We ran HSE06 ΔSCF on r²SCAN geometries on a Ga atom (with a share of the trapped electrons; neighbours O at 1.84, 1.86 and 1.92 Å; nearest metal In at 2.59 Å; 2.91 Å from the defect) at an O vacancy holding one H (charge -1; as H on metal; the missing O was bonded to 3 Ga; nearest metals Ga at 1.8 Å, Ga at 2.0 Å, Ga at 2.3 Å, In at 2.8 Å and Ga at 2.9 Å) in amorphous In-Ga-Zn oxide (In:Ga:Zn = 1:4:1) (remark: not checked against measurements; a learned potential made the glass; metals trap two of the electrons, and in HSE06 such forms are almost never as stable as charge +1; includes a lasting rearrangement of the glass; without the cell's charged background, about 0.2 eV higher per unit of positive charge) and found that its ΔBE(Ga 2p) relative to the Ga mean in the defect-free film is -0.37 eV.
We ran TASK on interstitial hydrogen near the interfaces of a HfO2/SiO2 bilayer dielectric on Si(110) (0.1 Å into the amorphous SiO2 from interface 3, the second interface of SiO2 with HfO2, bonded to 1 O at charge +1, bonded to 2 Hf at charge -1) (remark: one site in one model; shallow levels aren't counted) and found that its thermodynamically stable charge state with the Fermi level at the Si valence band maximum is 1 e and its charge state of lowest formation energy at the Si conduction band minimum is -1 e.